First-principles data

formula, symmetry, method, remark, formation enthalpy [eV atom⁻¹], measured
CsNi2F6, Fd-3m, PBE+U, -, -2.38, -
Ga5AsSb4, Imm2, DFT-PBE, -, -0.18, -
CoRu₃Si₈, Cmmm, DFT-PBEsol, doubtful: it includes the strain energy of another functional's geometry, -0.37, -
NiP₃, Im3̄, revPBE, -, -0.28, "formation enthalpy -157.8 kJ/mol (298 K, relative to white phosphorus)"